DFT results

MoInO4 (P21/c) | PBEsol | density of states within about 0.4 eV of the Fermi level: 0.414 states/eV per atom | spin polarisation near the Fermi level: 19.14 % | largest spin moment on one atom: 0.358 μB
TiRu5Si4 (P4/mmm), (101) surface plane, t_film = 11.5 Å | r2SCAN | density of states within about 0.2 eV of the Fermi level: 0.370 states/eV per atom